First-principles data

Task: estimate the MS0 result for substitutional Ir on the Ru site in Y₃RuO₇ (yttrium ruthenium oxide) [C222₁] (1 in every 4 substituted) (remark: not the ground state; doubtful: it includes the strain energy of another functional's geometry).
Answer: substitution energy 1.54 eV

Task: estimate the DFT-HSE06 result for substitutional Zn on the Nb site in A15 AuNb₃ (1 in every 24 substituted) (remark: doubtful: it includes the strain energy of another functional's geometry).
Answer: substitution energy -0.03 eV

Task: estimate the DFT-HSE06 result for substitutional S on the N site in Ti₄ZnInN₂ (titanium zinc indium nitride) [P6̄m2] (1 in every 8 substituted).
Answer: substitution energy 2.21 eV

Task: estimate the DFT-PBEsol result for substitutional Au on the Ni site (site 2 of 2) in Ni-In-Sn compound Ni₆InSn [P6̄m2] (1 in every 18 substituted).
Answer: substitution energy 0.34 eV

Task: estimate the DFT (LDA) result for substitutional Cd on the Zr site (12-fold site) in Zr₅Te₄ (zirconium telluride) [I4/m] (1 in every 15 substituted) (remark: doubtful: it includes the strain energy of another functional's geometry).
Answer: substitution energy 0.92 eV

Q: What does DFT-r2SCAN give for substitutional Lu on the Sn site in kesterite SnZnCu₂Se₄ (1 in every 4 substituted)?
A: The substitution energy is -2.78 eV.

Q: What does vdW-DF-cx give for Cl substituting for O (site 2 of 3) in BaNbP2O8 [C2/m] (1 in 24) (remark: doubtful: it includes the strain energy of another functional's geometry)?
A: The substitution energy is 3.54 eV.

Task: estimate the r²SCAN+D3(BJ) result for substitutional Sn on the Sb site (10-fold site) in RbKAuSb (rubidium potassium gold antimonide) [Amm2] (1 in every 8 substituted).
Answer: substitution energy 1.31 eV

Q: What does DFT-HSE06 give for substitutional F on the N site (next to 3 Mo and 3 V) in TiVMo₂N₄ (titanium vanadium molybdenum nitride) [P6̄m2] (1 in every 16 substituted) (remark: doubtful: it includes the strain energy of another functional's geometry)?
A: The substitution energy is 0.31 eV.

Task: estimate the DFT-HSE06 result for substitutional Se on the O site (site 2 of 3) in BaSrPtO₃ (barium strontium platinum oxide) [C2/m] (1 in every 18 substituted).
Answer: substitution energy 2.48 eV

Task: estimate the SCAN+rVV10 result for F substituting for C in CV2 [P-3m1] (1 in 9) (remark: doubtful: it includes the strain energy of another functional's geometry).
Answer: substitution energy -0.22 eV

Q: What does r²SCAN+D3(BJ)+SOC give for substitutional Bi on the Se site (8-fold site) in ZrSe₂ (zirconium selenide) [P4/nmm] (1 in every 16 substituted)?
A: The substitution energy is 2.83 eV.

Q: What does DFT-r2SCAN give for substitutional B on the N site in Ti₃InN (titanium indium nitride) [R3̄m] (1 in every 7 substituted)?
A: The substitution energy is 2.23 eV.

Task: estimate the DFT-HSE06 result for substitutional Ge on the Si site in CaAl₂Si₂ (calcium aluminum silicide) [P6₃/mmc] (1 in every 12 substituted).
Answer: substitution energy -0.27 eV

Task: estimate the PET-OMat-S (machine-learned potential) result for substitutional vanadium on the Si site in C54 TiSi₂ (1 in every 24 substituted).
Answer: substitution energy 1.01 eV

Q: What does r²SCAN+SOC give for substitutional Al on the Cd site (site 2 of 2) in ordered Mg₀.₄Cd₀.₆S [R3̄m] (1 in every 9 substituted) (remark: doubtful)?
A: The substitution energy is 0.09 eV.

Q: What does DFT-HSE06 give for Sb substituting for Sn in SrSnO3 [R-3c] (1 in 8) (remark: doubtful: it includes the strain energy of another functional's geometry)?
A: The substitution energy is 1.68 eV.

Q: What does DFT-r2SCAN give for Ti substituting for Sc (site 3 of 3) in Sc3InN4 [Cmmm] (1 in 12)?
A: The substitution energy is 1.04 eV.

Task: estimate the vdW-DF2 result for substitutional Ag on the Zn site (site 4 of 5) in 15R-ZnS (1 in every 15 substituted) (remark: doubtful: it includes the strain energy of another functional's geometry).
Answer: substitution energy 2.50 eV

Task: estimate the WC result for substitutional Y on the Sr site in Sr₂OsO₆ (strontium osmium oxide) [P3̄] (1 in every 6 substituted) (remark: doubtful: it includes the strain energy of another functional's geometry).
Answer: substitution energy -1.45 eV

Task: estimate the DFT (LDA) result for Cd substituting for Au in Y2Rh3Au [R-3m] (1 in 4) (remark: doubtful: it includes the strain energy of another functional's geometry).
Answer: substitution energy 0.70 eV

Task: estimate the BEEF-vdW result for Se substituting for S (next to 3 Hf and 3 Zr) in HfZr3C2S2 [P3m1] (1 in 8).
Answer: substitution energy 0.89 eV

Q: What does DFT-PBEsol give for substitutional Cl on the S site in SnZnCu₂SSe₃ [P1] (1 in every 4 substituted)?
A: The substitution energy is 0.38 eV.

Task: estimate the DFT-r2SCAN result for Hg substituting for Ga in L12 Fe3Ga [Pm-3m] (1 in 8).
Answer: substitution energy 1.94 eV

Task: estimate the rev-vdW-DF2 result for substitutional Al on the Mg site (next to 6 Mg and 8 Zn) in Mg-Pt-Zn compound Mg₅PtZn₄ [P4/mmm] (1 in every 20 substituted) (remark: doubtful: it includes the strain energy of another functional's geometry).
Answer: substitution energy 0.26 eV

Q: What does SevenNet-l3i5 (machine-learned potential) give for substitutional Co on the Nb site in D022 Al₃Nb [I4/mmm] (1 in every 9 substituted)?
A: The substitution energy is 1.08 eV.

Task: estimate the DFT-HSE06 result for substitutional Fe on the Ru site in Ru-Al compound RuAl₂ [Fddd] (1 in every 16 substituted).
Answer: substitution energy 2.98 eV

Task: estimate the r²SCAN+rVV10 result for substitutional Sn on the Ti site in D022 Al₃Ti (1 in every 9 substituted).
Answer: substitution energy 3.41 eV

Q: What does DFT-r2SCAN give for substitutional Hg on the Ga site in BaRh₂GaAs (barium rhodium gallium arsenide) [I4mm] (1 in every 5 substituted)?
A: The substitution energy is 1.24 eV.

Task: estimate the DFT-PBEsol result for substitutional Mg on the Al site in MoSi2-type AlAu₂ (1 in every 9 substituted).
Answer: substitution energy -0.39 eV

Task: estimate the DFT-PBEsol result for substitutional Zn on the Nb site in A15 InNb₃ (1 in every 24 substituted).
Answer: substitution energy 0.01 eV

Q: What does DFT-r2SCAN give for substitutional Cd on the Pd site in Y-Pd-In compound Y₂Pd₂In [P4/mbm] (1 in every 12 substituted)?
A: The substitution energy is 1.34 eV.